| crystal | space group | theory | shear modulus [GPa] | Young's modulus [GPa] |
|---|---|---|---|---|
| B35 SnCo | - | DFT (r2SCAN) | 65 | 163 |
| ilmenite-type TiMgO3 | - | r²SCAN+rVV10 | 97 | 246 |
| Rb5Sb2As2 | C2/m | DFT (r2SCAN) | 8 | 21 |
| Tm5Pt2 | C2/c | r²SCAN+rVV10 | 21 | 57 |
| CsSb2F7 | C2/c | r²SCAN+rVV10 | 12 | 31 |
| ZnPr2Sb4 | P-4m2 | DFT (r2SCAN) | 30 | 77 |
| V7Li4O12 | P2_1 | r²SCAN+U | 95 | 236 |
| Al2CaP2 | P6_3/mmc | DFT (r2SCAN) | 52 | 126 |